DFT results

NaGaSi (No. 194) | PBEsol | formation energy from the elements -0.06 eV per atom